First-principles data

Within r2SCAN+U, Pb2Pu2O7 (space group Cm) is found to have a cell volume per atom of 16.4 Å^3/atom.
Within r2SCAN, monoclinic Na3Np2TcN6 (space group C2/m) is found to have a cell volume per atom of 13.3 Å^3/atom.